Simulation summary

Compound  System  Method  Length of the defect's C-C bond [Å]
4H-carborundum  C–Ti defect pair (C_{i}–Ti_{Si}), polytype 4H, total charge Q = -1, local symmetry Cs  RPBE at r2SCAN's lattice  1.389